{"formula": "Hf6N (hafnium nitride)", "sg": "P-31c", "xc": "r2SCAN meta-GGA", "bulk modulus B [GPa]": 133}
{"formula": "intermetallic ScMgCuGa", "sg": "F-43m", "xc": "r2SCAN meta-GGA", "bulk modulus B [GPa]": 82}
{"formula": "RhPt3Ge4 (rhodium platinum germanide)", "sg": "Pm", "xc": "r2SCAN meta-GGA", "bulk modulus B [GPa]": 168}
{"formula": "ScCo6Ge4 (scandium cobalt germanide)", "sg": "P-6m2", "xc": "r2SCAN meta-GGA", "bulk modulus B [GPa]": 156}
{"formula": "intermetallic Ti4NbNi5Sn5", "sg": "R3m", "xc": "r2SCAN meta-GGA", "bulk modulus B [GPa]": 141}
{"formula": "BaAgAs2 (barium silver arsenide)", "sg": "Cmcm", "xc": "r2SCAN+rVV10", "bulk modulus B [GPa]": 61}
{"formula": "Zr2CuAg", "sg": "P4mm", "xc": "r2SCAN meta-GGA", "bulk modulus B [GPa]": 118}
{"formula": "PdPt3Sb8 (palladium platinum antimonide)", "sg": "R-3", "xc": "r2SCAN meta-GGA", "bulk modulus B [GPa]": 111}
{"formula": "GaCrTeO6", "sg": "P42nm", "xc": "r2SCAN+U", "bulk modulus B [GPa]": 218}
{"formula": "VTe4", "sg": "P4/mcc", "xc": "r2SCAN+rVV10", "bulk modulus B [GPa]": 36}
{"formula": "intermetallic Ti4NiZn5", "sg": "P4/mmm", "xc": "r2SCAN meta-GGA", "bulk modulus B [GPa]": 122}
{"formula": "BaTiNiP2 (barium titanium nickel phosphide)", "sg": "I-4m2", "xc": "r2SCAN meta-GGA", "bulk modulus B [GPa]": 76}
{"formula": "MgCoP (magnesium cobalt phosphide)", "sg": "Pnma", "xc": "r2SCAN meta-GGA", "bulk modulus B [GPa]": 132}
{"formula": "intermetallic NbRuIr2", "sg": "P4/mmm", "xc": "r2SCAN meta-GGA", "bulk modulus B [GPa]": 323}
{"formula": "intermetallic MgV3Ru4", "sg": "P4/mmm", "xc": "r2SCAN meta-GGA", "bulk modulus B [GPa]": 197}
{"formula": "Mn2WGa", "sg": "Fm-3m", "xc": "r2SCAN meta-GGA", "bulk modulus B [GPa]": 151}